Calculated properties

ordered Ta0.5Nb0.5W0.5Mo0.5 (F-43m, cubic) by PBEsol -> bulk modulus 250 GPa